ordered Cs₀.₂₅K₀.₇₅Cl [R3̄m], (112̄0) face, slab thickness = 6.9 Å
functional: PET-OMat-S (machine-learned potential)
specific surface energy: 0.2 J/m²

MgBeZn₂S₄ [R3m]
functional: DFT-PBEsol
lattice parameter along the a axis: 3.744 Å
unit-cell parameter c: 37.06 Å

CdZnO2 [R3m], (11-20) surface, 3.4 Å film
functional: DFT-PBE
electron affinity: 4.0 eV

Fe2RhCo [Fm-3m]
functional: DFT-PBEsol
magnetization M: 2.2 μ_B/atom

AlTaO4 [Pbcn], neutral Ta vacancy, 48-atom cell, from the pure elements
functional: SevenNet-0 (machine-learned potential)
E_f: 17.4 eV

Y2Ni2BiSb [R3m]
functional: PET-OMat-S (machine-learned potential)
lowest optical-branch frequency at the BZ center (negative for an imaginary mode): 94.72 cm-1

LiPt [P6̄m2], (112̄0) face, slab thickness = 4.1 Å
functional: DFT-PBE
theoretical band gap: 0.0 eV

InGaAl₂O₆ [R3], neutral vacancy on the Ga sublattice (VGa), 40 atoms/cell
functional: DFT-PBEsol
cell spin magnetic moment: 2.999 μB
largest on-site spin moment: 0.338 μB

α-cesium chloride [Pm3̄m], (110) face, slab thickness = 14.1 Å
functional: hybrid DFT (HSE06)
ionization potential: 6.3 eV
lab value: CsCl (Pm-3m): ionisation energy = 7.71 eV (photoelectric threshold)

WIrO₄ [P2₁/c], (001) face, slab thickness = 5.2 Å
functional: DFT-PBE
WF: 5.8 eV

LuZrAu₄ [C2/m]
functional: DFT-PBE
theoretical band gap: 0.0 eV

tetragonal zirconia, (100) face, slab thickness = 9.1 Å
functional: PW91
ionization potential: 5.1 eV